Compound & Symmetry & System & Theory & Remark & Result & measured \\
\hline
Ti₂Rh & No. 139 & pressurized to 7.5 GPa & DFT (r2SCAN) & - & unit-cell edge length a 3.013 Å; c-axis length 9.655 Å; D_calc 7.529 g/cm3; mean nearest-neighbour (NN) spacing 2.644 Å; shortest center-to-vertex distance in the Ti coordination polyhedron 2.644 Å; longest Ti bond length in the first coordination shell 3.261 Å & Ti2Rh (MoSi2 type, I4/mmm) at ambient pressure: a = 3.078, c = 9.882 Å; Ti2Rh (phase not stated) at ambient pressure: density 6.76 g/cm³ \\
WMo₁₅ & No. 221 & - & hybrid DFT (HSE06) & - & calculated band-gap energy 0.00 eV & - \\
In5GaTe8 & I-4 & - & hybrid DFT (HSE06) & - & DOS within ~0.4 eV of EF 0.253 states/eV per atom & - \\
Ti2Fe & I4/mmm & +1.5% biaxial strain in the (110) plane & EAM (force field) & doubtful: it relaxed to a cell whose proportions differ from the given one's by over 8% & E_strain 5.059 meV atom⁻¹; average in-plane stress (tensile positive) 3.450 GPa & - \\
SrCdH₄F₈ & No. 22 & - & SevenNet-0+D3(BJ) (machine-learned potential) & - & heat of formation -2.28 eV/atom & - \\
Ni₄In₃Sn₃ & No. 13 & - & N12 & - & DOS within ~0.4 eV of EF 0.406 states/eV per atom & - \\
YTaO₄ & No. 36 & - & hybrid DFT (HSE06) & - & calculated band-gap energy 5.08 eV & YTaO4 (phase not stated): optical gap 5.1 eV (undoped, absorption and luminescence spectra) \\
LaAuCdAs2 & P3m1 & - & PET-OMAD-S (machine-learned potential) & - & softest optical mode frequency at q = 0 (negative if unstable) 46.30 cm-1 & - \\
RbZn₂I₅ & No. 5 & - & hybrid DFT (HSE06) & - & unit-cell edge length a 13.09 Å; unit-cell parameter b 6.272 Å; c-axis length 8.664 Å; D_calc 3.988 g/cm3; mean nearest-neighbour (NN) spacing 2.751 Å; β angle of the conventional unit cell 95.33 degrees & - \\
FeCoB₂ & No. 11 & P21/m atomic arrangement with 40% mixed pairs & PBEsol+DMFT & - & largest screened d-shell local moment in the paramagnetic phase 0.521 μ_B; largest instantaneous d-shell magnetic moment 1.739 μ_B; quasiparticle mass enhancement factor m*/mb 1.766 & - \\
Cs2ScBr5 & P4/mmm & - & hybrid DFT (HSE06) & - & heat of formation -2.04 eV/atom & - \\
CBr₄ & No. 15 & pressurized to 8 GPa & rVV10 & - & me* 1.31 m_e & - \\
RuAg₃Co₂ & No. 156 & - & DFT-PBEsol & - & R(589 nm) 72.14 %; index of refraction n for 589 nm light 2.051; extinction coefficient k at 589 nm 4.488; index of refraction n for 193 nm light 1.073; extinction coefficient k at 193 nm 1.718 & - \\
Ag₃In₂ & No. 70 & - & DFT (r2SCAN) & - & heat of formation 0.02 eV/atom & - \\
SrCuZnGe₂ & No. 119 & - & HSE12 & - & elastic stiffness constant C33 134.6 GPa; elastic stiffness constant C44 59.06 GPa; Poisson's ratio (Voigt–Reuss–Hill average) 0.202; isotropic aggregate VP 4.719 km/s; polycrystalline shear wave velocity 2.885 km/s; Debye temperature from elastic constants 352.6 K & - \\
Nb3HfO8 & Pmmm & - & DFT (r2SCAN) & - & longest Hf bond length in the first coordination shell 2.067 Å & - \\